{"compound": "Nd2O2S", "space_group": "P-3m1", "method": "r2SCAN+rVV10", "aa component of the lattice thermal conductivity tensor at 300 K (BTE with r2SCAN force constants) [W/m-K]": 17.62, "b-axis lattice thermal conductivity at 300 K from the Boltzmann transport equation with r2SCAN [W/m-K]": 17.62, "phonon thermal conductivity along the c axis at 300 K from r2SCAN Boltzmann transport calculations [W/m-K]": 12.39, "mean free path above which phonons carry half of the heat at 300 K (Boltzmann transport, r²SCAN) [nm]": 82.2, "average LTC at 300 K excluding isotope scattering, from r2SCAN Boltzmann transport calculations [W/m-K]": 16.35, "four-phonon scattering fraction for heat-carrying modes at 300 K from the Boltzmann transport equation with r2SCAN [%]": 4.0}
{"compound": "Cu2HgSiTeS3", "space_group": "Cm", "method": "DFT (r2SCAN)", "aa component of the lattice thermal conductivity tensor at 300 K (BTE with r2SCAN force constants) [W/m-K]": 1.10, "b-axis lattice thermal conductivity at 300 K from the Boltzmann transport equation with r2SCAN [W/m-K]": 1.01, "phonon thermal conductivity along the c axis at 300 K from r2SCAN Boltzmann transport calculations [W/m-K]": 0.82, "mean free path above which phonons carry half of the heat at 300 K (Boltzmann transport, r²SCAN) [nm]": 19.2, "average LTC at 300 K excluding isotope scattering, from r2SCAN Boltzmann transport calculations [W/m-K]": 0.93, "four-phonon scattering fraction for heat-carrying modes at 300 K from the Boltzmann transport equation with r2SCAN [%]": 30.6}
{"compound": "YZnPO", "space_group": "R-3m", "method": "DFT (r2SCAN)", "aa component of the lattice thermal conductivity tensor at 300 K (BTE with r2SCAN force constants) [W/m-K]": 9.80, "b-axis lattice thermal conductivity at 300 K from the Boltzmann transport equation with r2SCAN [W/m-K]": 9.80, "phonon thermal conductivity along the c axis at 300 K from r2SCAN Boltzmann transport calculations [W/m-K]": 6.06, "mean free path above which phonons carry half of the heat at 300 K (Boltzmann transport, r²SCAN) [nm]": 68.5, "average LTC at 300 K excluding isotope scattering, from r2SCAN Boltzmann transport calculations [W/m-K]": 8.72, "four-phonon scattering fraction for heat-carrying modes at 300 K from the Boltzmann transport equation with r2SCAN [%]": 7.0}
{"compound": "Ga2BiP", "space_group": "I-42d", "method": "r2SCAN+rVV10", "aa component of the lattice thermal conductivity tensor at 300 K (BTE with r2SCAN force constants) [W/m-K]": 13.12, "b-axis lattice thermal conductivity at 300 K from the Boltzmann transport equation with r2SCAN [W/m-K]": 13.12, "phonon thermal conductivity along the c axis at 300 K from r2SCAN Boltzmann transport calculations [W/m-K]": 10.81, "mean free path above which phonons carry half of the heat at 300 K (Boltzmann transport, r²SCAN) [nm]": 237.1, "average LTC at 300 K excluding isotope scattering, from r2SCAN Boltzmann transport calculations [W/m-K]": 12.50, "four-phonon scattering fraction for heat-carrying modes at 300 K from the Boltzmann transport equation with r2SCAN [%]": 12.7}
{"compound": "Na2PtC2", "space_group": "P-3m1", "method": "r2SCAN+rVV10", "aa component of the lattice thermal conductivity tensor at 300 K (BTE with r2SCAN force constants) [W/m-K]": 2.33, "b-axis lattice thermal conductivity at 300 K from the Boltzmann transport equation with r2SCAN [W/m-K]": 2.33, "phonon thermal conductivity along the c axis at 300 K from r2SCAN Boltzmann transport calculations [W/m-K]": 22.79, "mean free path above which phonons carry half of the heat at 300 K (Boltzmann transport, r²SCAN) [nm]": 39.3, "average LTC at 300 K excluding isotope scattering, from r2SCAN Boltzmann transport calculations [W/m-K]": 9.20, "four-phonon scattering fraction for heat-carrying modes at 300 K from the Boltzmann transport equation with r2SCAN [%]": 17.5}
{"compound": "double perovskite Ca3TeO6", "method": "DFT (r2SCAN)", "aa component of the lattice thermal conductivity tensor at 300 K (BTE with r2SCAN force constants) [W/m-K]": 3.22, "b-axis lattice thermal conductivity at 300 K from the Boltzmann transport equation with r2SCAN [W/m-K]": 3.43, "phonon thermal conductivity along the c axis at 300 K from r2SCAN Boltzmann transport calculations [W/m-K]": 3.23, "mean free path above which phonons carry half of the heat at 300 K (Boltzmann transport, r²SCAN) [nm]": 27.2, "average LTC at 300 K excluding isotope scattering, from r2SCAN Boltzmann transport calculations [W/m-K]": 3.36, "four-phonon scattering fraction for heat-carrying modes at 300 K from the Boltzmann transport equation with r2SCAN [%]": 15.2}
{"compound": "Cd3BeS4", "space_group": "I-42m", "method": "DFT (r2SCAN)", "aa component of the lattice thermal conductivity tensor at 300 K (BTE with r2SCAN force constants) [W/m-K]": 6.72, "b-axis lattice thermal conductivity at 300 K from the Boltzmann transport equation with r2SCAN [W/m-K]": 6.72, "phonon thermal conductivity along the c axis at 300 K from r2SCAN Boltzmann transport calculations [W/m-K]": 5.90, "mean free path above which phonons carry half of the heat at 300 K (Boltzmann transport, r²SCAN) [nm]": 141.9, "average LTC at 300 K excluding isotope scattering, from r2SCAN Boltzmann transport calculations [W/m-K]": 6.64, "four-phonon scattering fraction for heat-carrying modes at 300 K from the Boltzmann transport equation with r2SCAN [%]": 14.5}
{"compound": "ordered CuGa0.5Al0.5S2", "space_group": "I-4", "method": "DFT (r2SCAN)", "aa component of the lattice thermal conductivity tensor at 300 K (BTE with r2SCAN force constants) [W/m-K]": 8.31, "b-axis lattice thermal conductivity at 300 K from the Boltzmann transport equation with r2SCAN [W/m-K]": 8.31, "phonon thermal conductivity along the c axis at 300 K from r2SCAN Boltzmann transport calculations [W/m-K]": 7.93, "mean free path above which phonons carry half of the heat at 300 K (Boltzmann transport, r²SCAN) [nm]": 289.4, "average LTC at 300 K excluding isotope scattering, from r2SCAN Boltzmann transport calculations [W/m-K]": 8.22, "four-phonon scattering fraction for heat-carrying modes at 300 K from the Boltzmann transport equation with r2SCAN [%]": 13.0}
{"compound": "Y3RuO7", "space_group": "C222_1", "method": "DFT (r2SCAN)", "remark": "without scattering by spins", "aa component of the lattice thermal conductivity tensor at 300 K (BTE with r2SCAN force constants) [W/m-K]": 1.70, "b-axis lattice thermal conductivity at 300 K from the Boltzmann transport equation with r2SCAN [W/m-K]": 1.78, "phonon thermal conductivity along the c axis at 300 K from r2SCAN Boltzmann transport calculations [W/m-K]": 3.03, "average LTC at 300 K excluding isotope scattering, from r2SCAN Boltzmann transport calculations [W/m-K]": 2.17, "maximum directional lattice thermal conductivity at 300 K from the Boltzmann transport equation with r2SCAN [W/m-K]": 3.03}
{"compound": "MgB4", "space_group": "Pnma", "method": "DFT (r2SCAN)", "aa component of the lattice thermal conductivity tensor at 300 K (BTE with r2SCAN force constants) [W/m-K]": 10.03, "b-axis lattice thermal conductivity at 300 K from the Boltzmann transport equation with r2SCAN [W/m-K]": 16.83, "phonon thermal conductivity along the c axis at 300 K from r2SCAN Boltzmann transport calculations [W/m-K]": 12.07, "mean free path above which phonons carry half of the heat at 300 K (Boltzmann transport, r²SCAN) [nm]": 22.7, "average LTC at 300 K excluding isotope scattering, from r2SCAN Boltzmann transport calculations [W/m-K]": 14.09, "Γ_4ph/Γ_total of heat-carrying phonons (r2SCAN, 300 K) [%]": 10.16}
{"compound": "quartz-type BPO4", "method": "DFT (r2SCAN)", "aa component of the lattice thermal conductivity tensor at 300 K (BTE with r2SCAN force constants) [W/m-K]": 9.96, "b-axis lattice thermal conductivity at 300 K from the Boltzmann transport equation with r2SCAN [W/m-K]": 9.96, "phonon thermal conductivity along the c axis at 300 K from r2SCAN Boltzmann transport calculations [W/m-K]": 21.67, "mean free path above which phonons carry half of the heat at 300 K (Boltzmann transport, r²SCAN) [nm]": 31.7, "average LTC at 300 K excluding isotope scattering, from r2SCAN Boltzmann transport calculations [W/m-K]": 13.92, "four-phonon scattering fraction for heat-carrying modes at 300 K from the Boltzmann transport equation with r2SCAN [%]": 15.4}
{"compound": "AgMg2AlSe4", "space_group": "I-42m", "method": "r2SCAN+rVV10", "aa component of the lattice thermal conductivity tensor at 300 K (BTE with r2SCAN force constants) [W/m-K]": 2.66, "b-axis lattice thermal conductivity at 300 K from the Boltzmann transport equation with r2SCAN [W/m-K]": 2.66, "phonon thermal conductivity along the c axis at 300 K from r2SCAN Boltzmann transport calculations [W/m-K]": 2.50, "mean free path above which phonons carry half of the heat at 300 K (Boltzmann transport, r²SCAN) [nm]": 66.9, "average LTC at 300 K excluding isotope scattering, from r2SCAN Boltzmann transport calculations [W/m-K]": 2.64, "four-phonon scattering fraction for heat-carrying modes at 300 K from the Boltzmann transport equation with r2SCAN [%]": 24.6}